Computed values

We ran DFT-LDA on Sc2GeSb2Te7 in P-3m1 and found that its lowest zone-centre optic mode frequency (negative when imaginary) is 15.66 1/cm.